{"formula": "N at the fcc Cu Σ7(111) twist grain boundary", "case": "most stable site, one solute atom per 1.16 nm²", "xc": "r2SCAN", "shortest N-Cu distance from the solute [Å]": 1.94, "Bader charge of the N solute [e]": -1.21, "Voronoi volume of the N solute [Å³]": 7.7}
{"formula": "m-ZrO2", "case": "Si incorporated on the Zr sublattice adjacent to Nb incorporated on the Zr sublattice, charge -1, spin 1, about C1 symmetry, nucleus: O with 1 Si at 1.69 Å, 1 Zr at 2.16 Å and 1 Nb at 2.26 Å, 2.26 Å from the atom with the most spin", "xc": "HSE06", "principal ¹⁷O hyperfine value (smallest in size) [MHz]": -1.65, "principal ¹⁷O hyperfine value (middle in size) [MHz]": 3.31, "principal ¹⁷O hyperfine value (largest in size) [MHz]": 4.18, "core-polarization part of the isotropic ¹⁷O hyperfine coupling [MHz]": 0.52}